When Sc3SnN2 (P63/mmc) is calculated with r2SCAN, the elastic stiffness constant C11 is 285 GPa, the elastic stiffness constant C12 is 76.2 GPa, the elastic stiffness constant C13 is 62.9 GPa, the elastic stiffness constant C33 is 272 GPa and the elastic stiffness constant C44 is 89.9 GPa.